Task: estimate the r²SCAN result for an O atom (bonded to 1 In, 1 Ga and 1 Zn; to 1 In, 1 Ga and 2 Zn without the defect; 2.77 Å from the defect) at interstitial H (charge -1; as H on metal; nearest metals Zn at 1.6 Å, Ga at 1.8 Å, In at 3.1 Å, Ga at 3.2 Å and Ga at 3.2 Å) in amorphous multicomponent oxide with In, Ga and Zn cations in a mole ratio of 1:2:1 (remark: such values missed their lab check; a learned potential made the glass; usually not the lowest form at this charge).
Answer: C_Q (e²qQ/h) of ¹⁷O 4.81 MHz and EFG asymmetry parameter η 0.22

Task: estimate the HSE06 ΔSCF on r2SCAN+rVV10 geometries result for a surface Zn atom (bonded to 5 O; 1.3 Å below the adsorbate-free surface's top heavy atom) beside the adsorbed product of the step O-H* + O-GaMe2* → (O)2GaMe* + CH4 (earlier: GaMe3 binds at O-H and loses Me as CH4) on amorphous InGaZnO₄ bearing 6.9 OH groups per square nanometer (areal coverage of 0.86 per square nanometer) (remark: its lab check passed, but had no case like this; one small patch, and a learned potential made the glass; the surface is metastable, as it has a lower form; the product may have lower forms).
Answer: Zn 2p3/2 binding energy shift relative to the substrate peak 0.20 eV

Task: estimate the r²SCAN result for an In atom (bonded to 6 O; 3.69 Å from the defect) at an O vacancy holding one H (charge -1; as H on metal; the missing O was bonded to 4 In; nearest metals In at 1.7 Å, In at 1.9 Å, In at 2.2 Å, In at 3.1 Å and In at 3.7 Å) in amorphous multicomponent oxide with In, Ga and Zn cations in a mole ratio of 10:1:1 (remark: such values missed their lab check, which had only other elements; a learned potential made the glass; it may ionize in a larger cell; metals trap two of the electrons, and in HSE06 such forms are almost never as stable as charge +1).
Answer: ¹¹⁵In NMR quadrupolar coupling parameter C_Q 78 MHz and EFG asymmetry parameter η 0.49

Task: estimate the r2SCAN+rVV10//rev-vdW-DF2 result for N(CH₃)₂ adsorbed on the N termination of epsilon-TaN(10-11) (remark: the same calculation in rev-vdW-DF2 missed its lab check).
Answer: reaction energy to form it from the gases CH₄, NH₃ and H₂ 0.14 eV

Q: What does ωB97X-D3(BJ) give for gaseous MoCpMe2⁺ (triplet, cation of: (cyclopentadienyl)dimethylmolybdenum) (remark: a ground state's spin is unsure)?
A: The distance from the Mo centre to the nearest ligand C atom is 2.061 angstrom, the center-to-ligand d_max(Mo–C) is 2.366 angstrom, the C–Mo–C angle is 119 degrees, the narrowest C-Mo-Cp angle is 114 degrees and the θ_max(C–Mo–Cp) is 128 degrees.

Task: estimate the LAK on r2SCAN geometries result for InP (F-43m) with S replacing 1.56% of the P atoms (3.1×10²⁰ cm⁻³) (periodically repeated neutral impurity, at the pure host's r2SCAN+rVV10 lattice constants, SOC not included) (remark: not checked against measurements; the sampled k-points may miss some valleys).
Answer: E_F − E_C (undoped host with the same number of electrons in jellium) 0.728 eV

Task: estimate the B2GP-PLYP-D3(BJ)//ωB97X-D3(BJ) result for dissociative electron capture by gaseous SiFClBr to give SiFCl⁻ and atomic bromine (remark: not checked against measurements).
Answer: thermochemical threshold at 0 K 1.32 eV

Task: estimate the r²SCAN result for interstitial Li in amorphous SiBCN containing 8% H (charge state +1, averaged over cells) (remark: the glass is a bond-switching model).
Answer: Li Bader charge, transition-state configuration of migration 0.91 e, net spin moment at the transition state of migration 0 Bohr magnetons, distance from Li to its nearest atom at the transition state of migration 1.99 angstrom and glass strain energy at the top of the migration barrier -0.19 eV

Task: estimate the HSE result for an interstitial O2 molecule in amorphous In-Ga-Zn oxide (In:Ga:Zn = 5:1:3) (at a site beside a void where it rests at charge 0 as a triplet O2 molecule, with O bonded to Zn at 2.47 Å, In at 2.64 Å, and O bonded to Zn at 2.40 Å) (remark: a learned potential made the glass; not checked against measurements, and a related check on crystals missed; one site in one model).
Answer: E_c − ε(0/-2) 0.68 eV

Task: estimate the r²SCAN result for a free-standing 0.47 nm diameter [110] nanowire of Al3Sc (Pm-3m) (6 atoms per repeat, as Al4Sc2, 300 K, current along the wire) (remark: not checked against measurements; another spin state competes).
Answer: ballistic conductance at E − E_F = -0.2 eV 1.97 G₀, ballistic conductance at E − E_F = -0.1 eV 2.00 G₀, ballistic conductance at E − E_F = +0.1 eV 2.82 G₀ and ballistic conductance at E − E_F = +0.2 eV 2.56 G₀

Q: What does optB86b-vdW give for a MoS₂ monolayer on a polar CuGaP₂Se₆ monolayer (2×2 on 1×1 supercell, polar layer strained to match, polarization pointing away from MoS₂, which sits on the Cu-free side) (remark: not checked against measurements)?
A: The E_b is 20.26 meV Å⁻², the perpendicular distance between facing atomic planes of neighbouring layers is 3.350 angstrom and the electrostatic potential offset of the upper vacuum from the lower vacuum is -0.404 V.

Task: estimate the RPBE on rescaled r2SCAN geometries result for a freestanding 2.39-nm-thick (0001)-oriented thin film of molybdenum monophosphide (P-6m2) (15-atomic-layer slab with two Mo-terminated surfaces).
Answer: N(E_F) 0.556 states/(eV atom)

Task: estimate the PBEsol ΔSCF on r2SCAN+rVV10 geometries result for a surface Ru atom (bonded to 6 Al and 4 Ru, and to O of the adsorbate; 0.1 Å above the adsorbate-free surface's top heavy atom) beside intact adsorbed iPrOH on pristine RuAl(110) (areal coverage of 1.00 per square nanometer) (remark: its lab check passed, but had no case like this).
Answer: Ru 3d5/2 binding energy shift relative to the substrate peak 0.13 eV

Task: estimate the r²SCAN result for wurtzite AlN with 8.33% Zn and 8.33% Hf on the cation sublattice (stress-free, single Al₄₀Zn₄Hf₄N₄₈ special quasirandom structure, collective polarization reversal through the hexagonal-BN-like intermediate) (remark: the same calculation in r2SCAN+rVV10 missed its lab check; real films switch at far lower fields).
Answer: theoretical intrinsic coercivity from the steepest slope of the polarization-reversal path, forward 25.6 MV/cm and theoretical intrinsic coercivity from the steepest slope of the polarization-reversal path, backward 25.2 MV/cm

Q: What does RPBE//rev-vdW-DF2 give for the reaction Mo(N(CH3)2)4* → Mo(N(CH3)2)3* + N(CH3)2* on Mo(110) precovered with 11.4 H per nm² (1.75 nm² cell) (remark: the reactant is unbound in this method, so this means little)?
A: The activation energy from the adsorbed reactant is 0.44 eV.

Q: What does DD-RSH-CAM give for As on F's site in rhombohedral YOF (R-3m) (remark: the host's gap may be too wide)?
A: The ε(+4/+2) − E_v is 4.04 eV, the E_c − ε(+4/+2) is 4.48 eV, the ε(+2/0) − E_v is 4.57 eV, the E_c − ε(+2/0) is 3.95 eV, the ε(0/-1) − E_v is 5.22 eV and the E_c − ε(0/-1) is 3.31 eV.

Task: estimate the RPBE ΔSCF on r2SCAN+rVV10 geometries result for a Ga atom (in CH3Ga; bonded to C, and to 3 Ru of the surface) of reacted GaMe3 (split into CH3Ga (on Ru) and 2 × CH3 (on Ru)) on bare Ru(0001) (coverage 0.99 per nm²) (remark: not checked against measurements; other products may be lower).
Answer: core-level Ga 2p3/2 binding-energy shift (relative to Ga bonded to 3 C in gaseous GaMe3, after adding the adsorbate-free surface's work function) -2.07 eV

Q: What does ωB97M-V/C-PCM//B3LYP-D4 give for H₃O⁺-assisted hydrolysis of GaF₂(H₂O)–OGa(OH)₂(H₂O) (a cluster mimicking Ga₂O₃) at the Ga–O bond in water (microsolvated by 3 additional H2O, c(etchant) = 1 mol/L, bond hydrolysis) (remark: this method missed its lab check; includes the metal's uptake of water; the metal may hold too few waters; forms with a further bridge, which can be much lower, were left out)?
A: The ΔG(separated reactants → reactant complex) at 25 °C is -28.6 kJ/mol, the ΔG_TS relative to the free reactants for Ga–O bond scission at 25 °C is 17.4 kJ/mol and the free energy of the product complex with respect to the isolated reactants at 25 °C is 9.3 kJ/mol.

Q: What does r2SCAN+rVV10 give for bis(tert-butylimido)bis(dimethylamido)molybdenum adsorbed on a full inhibitor layer of butylphosphonic acid (bound by BuPO3H2 + OH* → PC4H10O3* + H2O; 3.4 per nm²) on amorphous SiO₂ surface bearing 4.1 OH groups per nm² (1.45 nm² of surface per supercell) (remark: one patch of a glass that a learned potential made; the slab has a lower form)?
A: The d(H_mol···O_inh), shortest is 2.50 angstrom, the Mo height of the precursor above the pristine layer's top heavy atom is 0.6 angstrom and the total Bader charge of the adsorbed molecule is 0.02 e.

Q: What does RPBE//rev-vdW-DF2 give for the reaction Si(CH3)2(OCH(CH2N(CH3)2)(CH3))* → dmap* + Si(CH3)2* on Cu(111) (dmap: 1-dimethylamino-2-propoxide)?
A: The activation energy from the adsorbed reactant is 1.25 eV.

Q: What does transition-state theory on HSE06-D3(BJ)//r2SCAN+rVV10 give for tricarbonyl(cycloheptatriene)molybdenum adsorbed on a full inhibitor layer of bis(dimethylamino)dimethylsilane (bound by SiMe2(NMe2)2 + H* → SiC4H12N* + C2H7N; 1.8 per nm²), less one molecule per cell, on amorphous Al₂O₃ surface bearing 7.2 OH groups per nm² (1.11 nm² of surface per supercell) (remark: not checked against measurements; one patch of a glass that a learned potential made; the slab has a lower form; with estimated vibrations)?
A: The E_a(molecular desorption, 250 °C) in the Arrhenius rate law is 1.08 eV, the log10[k_des,mol (s⁻¹)] at 150 °C is 6.4, the log10[k_des,mol (s⁻¹)] at 250 °C is 8.9 and the log10[k_des,mol (s⁻¹)] at 350 °C is 10.5.

Q: What does r2SCAN+rVV10 give for t-phase Hf₀.₅Zr₀.₅O₂ (P42/nmc) with 6.25% Sc (cation-site basis) and 1.56% compensating O vacancies (O-site basis) (epitaxially strained to the (001) plane of the polar phase at -1% biaxial strain, in its own lowest-energy orientation, single Hf₁₅Zr₁₅Sc₂O₆₃ SQS)?
A: The average QTAIM atomic charge of Sc is 2.13 e, the average QTAIM atomic charge of Hf is 2.73 e, the average QTAIM atomic charge of Zr is 2.70 e and the average QTAIM atomic charge of O is -1.36 e.

Q: What does r²SCAN give for the polar Pca2₁ phase of Hf₀.₅Zr₀.₅O₂ with 12.5 cat.% Ga and 12.5 cat.% Nb (0 GPa, Hf₁₂Zr₁₂Ga₄Nb₄O₆₄ quasirandom supercell, single configuration, single domain, 1-axis on the long axis, 3-axis on the polarization vector as defined from cubic fluorite) (remark: not checked against measurements; the polar phase is strongly distorted)?
A: The piezoelectric constant e31 is -4.50 C/m2, the piezoelectric constant e32 is -3.81 C/m2, the piezoelectric constant e15 is -0.57 C/m2 and the piezoelectric constant e24 is 0.56 C/m2.

Task: estimate the r2SCAN+rVV10 result for polar orthorhombic (Pca21) HfO2 with Ta on 12.5% of the cation sites and compensating vacancies on 3.12% of the cation sites (stress-free, one quasi-random Hf27Ta4O64 cell, uniform polarization reversal through the tetragonal structure) (remark: the tetragonal structure is distorted).
Answer: mean anion shift relative to the cation sublattice 0.588 angstrom and effective charge per anion over the polarization reversal path -1.95 e

Task: estimate the r2SCAN ΔSCF on r2SCAN+rVV10 geometries result for a Ta atom (bonded to 5 Cl, and to O of the surface) of intact adsorbed TaCl5 on Si(100)-(2×1), with one OH and one H on each dimer, and every OH on the same side of the row (coverage 0.85 per nm²) (remark: not checked against measurements; less sure, as electrons probably drifted into a level that the hole pulls down; less sure for a transition metal in a compound).
Answer: ΔBE(Ta 4f7/2) vs. gas-phase TaCl₅ (reference Ta bonded to 5 Cl) -2.83 eV and Ta 4f7/2 final-state shift (screening part only) vs. Ta bonded to 5 Cl in TaCl₅(g) -2.20 eV

Task: estimate the DD-PBE0 on HSE06 geometries result for Cr on Si's site in 4H-SiC (P63mc) (4H polytype, charge +1, spin 1/2, on the hexagonal site of Si, about C1 symmetry, nucleus: C with 1 Cr at 1.89 Å and 3 Si at 1.91 Å, 1.89 Å from the atom with the most spin).
Answer: A_iso(¹³C) -22.9 MHz, anisotropic ¹³C HFC A_aniso (A∥ = A_iso + 2A_aniso) 3.02 MHz and N↑ − N↓ in the atom's Voronoi cell -0.038 electrons

Task: estimate the DLPNO-CCSD(T)/CBS//B3LYP-D4 plus ωB97M-V/SMD solvation result for H₂O₂ + Sn(OH)₃(OIn(OH)₂(H₂O)) → In(OH)₂(OOH)(H₂O) + Sn(OH)₄ (in water) (1 M undissociated species in pure water, implicit solvent only) (remark: checked against only a few measurements).
Answer: reaction free energy at 25 °C 16.4 kJ/mol

Q: What does binary-encounter-Bethe (BEB) theory on Hartree-Fock orbitals with an ωB97M-V threshold give for gaseous Al(OEt)2 (name: diethoxoaluminium) (remark: not checked against measurements)?
A: The ⟨σ_ion v⟩ for Maxwellian electrons at kT_e = 2 eV is 5e-16 m³/s, the ⟨σ_ion v⟩ for Maxwellian electrons at kT_e = 3 eV is 3.3e-15 m³/s, the ⟨σ_ion v⟩ for Maxwellian electrons at kT_e = 5 eV is 2e-14 m³/s and the ⟨σ_ion v⟩ for Maxwellian electrons at kT_e = 10 eV is 1.1e-13 m³/s.

Task: estimate the RPBE//rev-vdW-DF2 result for the reaction CH2CH* → C2H2* + H* on Al/Rh-terminated RhAl(110) (remark: not checked against measurements).
Answer: Δ_rE for separately adsorbed species -0.27 eV

Task: estimate the r2SCAN-D4//ωB97X-D3(BJ) result for dissociative electron capture by gaseous TiOCl₂ to give TiOCl⁻ and atomic chlorine (remark: not checked against measurements).
Answer: thermochemical threshold at 0 K 3.15 eV

Q: What does RPBE + transition-state theory with a kT/h prefactor give for a Ge dangling bond back-bonded to three Ge atoms near the SiO₂/Ge(001) interface (0.7 Å into the Ge from interface 1, total charge 0, reaction: Ge• + H2 → Ge-H + H) (remark: one path at one site in one model; not checked against measurements)?
A: The log10(k_f/s⁻¹) with zero-point energy correction at 125 °C is -8.8 and the log10(k_f/s⁻¹) with zero-point energy correction at 400 °C is 0.3.

Q: What does PBE0-D3(BJ) on r2SCAN+rVV10 geometries give for the reaction Si-CH3 + H2 → Si-H + CH4 of one molecule with one Si-CH3 bond in low-k organosilicate glass (SiCOH) with a 2:3 CH3:Si ratio (Si₂₇C₁₈O₄₅H₅₄ supercell) (single typical site: bond length 1.83 Å, Si under attack with 3 O and 1 C neighbors, departing C with 3 H and 1 Si neighbors and angles to the bond of 109°, 111° and 112°) (remark: barely checked against measurements; the glass is a bond-switching model; other bonds change too; probably about 0.2 eV too low, to judge by coupled cluster on molecules)?
A: The energy of the transition state with respect to the separated reactants (free molecule and glass) is 2.99 eV and the barrier height from the molecule's lowest-energy configuration adjacent to the bond is 3.07 eV.